Calculated properties

When As on Si's site near the interface of SiO2 on Si(001) (model 3) (1.6 Å into the amorphous SiO2 from interface 2, at a site bonded to 4 O) is calculated with r2SCAN (remark: one site in one model; not converged with the cell's size; the same calculation in HSE06 missed its lab check), the E$_{t}$ − E$_{v}$ (+1/0), Si is 0.20 eV.
We ran HISS on H_i near the interfaces of the HfO$_{2}$/SiO$_{2}$/Si(001) stack (2.8 Å into the amorphous SiO2 from interface 3, the second interface of SiO2 with HfO2, bonded to 1 O at charge +1, bonded to 1 Si at charge -1) (remark: one site in one model; its depth differs with its charge; the same calculation in HSE06 missed its lab check) and found that its E$_{t}$ − E$_{v}$ (+1/-1), Si is 1.05 eV.
We ran HSE06 on a regular Si-Si bond with added H and F near the interface of Si4O5N2 on Si(001) (1.0 Å into the Si from interface 1) (remark: one site in one model; one charge is only metastable; its rebonding leaves an atom further out short of a bond; the defect moves or rebonds away from this site; this method missed its lab check) and found that its E$_{t}$ − E$_{v}$ (+1/0), Si is -0.56 eV.
When interstitial H near the Si$_{3}$N$_{4}$/Si(111) interface (0.1 Å into the amorphous Si3N4 from interface 2, bonded to 1 N at charge +1, bonded to 1 Si at charge -1) is calculated with HSE06 (remark: one site in one model; this method missed its lab check), the E$_{t}$ − E$_{v}$ (+1/0), Si is 0.62 eV, the thermodynamic transition level (+1/0), energy below the conduction band minimum of Si is 0.50 eV, the Fermi level above the amorphous Si$_{3}$N$_{4}$ VBM at which charge states +1 and 0 have equal formation energy is 1.93 eV, the trap level (+1/0) below E$_{C}$ of a-Si$_{3}$N$_{4}$ is 2.51 eV, the E$_{t}$ − E$_{v}$ (0/-1), Si is 0.67 eV and the thermodynamic transition level (0/-1), energy below the conduction band minimum of Si is 0.46 eV.
When an H-containing Si vacancy near the interface of Si$_{2}$N$_{2}$O on (001) Si (3.5 Å into the Si from interface 1) is calculated with r2SCAN (remark: one site in one model; one charge is only metastable; the same calculation in HSE06 missed its lab check), the E$_{t}$ − E$_{v}$ (-1/-2), Si is 0.84 eV.
We ran HSE06 on an O vacancy with added H near the interface of Hf0.5Zr0.5O2/SiO2 on Si(001) (0.1 Å into the amorphous SiO2 from interface 2, the first interface of SiO2 with Hf0.5Zr0.5O2) (remark: one site in one model; a metastable level; the passivant doesn't stay bonded at the defect; its depth differs with its charge; this method missed its lab check) and found that its E$_{t}$ − E$_{v}$ (+3/+2), Si is 0.70 eV.
We ran HSE06 on interstitial O near the HfO$_{2}$/Si(001) interface (0.7 Å into the Si from interface 1, the upper (001) face of Si against HfO2, bonded to 2 Hf + 1 Si at charge 0, bonded to 3 Hf at charge -2) (remark: one site in one model; one charge is only metastable; includes a wider rearrangement of the stack; its rebonding leaves an atom further out short of a bond; the defect moves or rebonds away from this site; not converged with the cell's size; its depth differs with its charge; this method missed its lab check) and found that its E$_{t}$ − E$_{v}$ (0/-1), Si is 2.67 eV, its thermodynamic transition level (0/-1), energy below the conduction band minimum of Si is -1.54 eV, its Fermi level above the amorphous HfO$_{2}$ VBM at which charge states 0 and -1 have equal formation energy is 4.88 eV and its trap level (0/-1) below E$_{C}$ of a-HfO$_{2}$ is 0.67 eV.
When a single Si vacancy in the near-interface region of Al$_{2}$O$_{3}$ on (001)-oriented Si (4.6 Å into the Si from interface 2, the lower (001) face of Si against Al2O3, at a site bonded to 4 Si) is calculated with r2SCAN (remark: one site in one model; a nearby site is lower; a lower state of another sort isn't counted; not converged with the cell's size; the same calculation in HSE06 missed its lab check), the E$_{t}$ − E$_{v}$ (-1/-2), Si is 0.55 eV.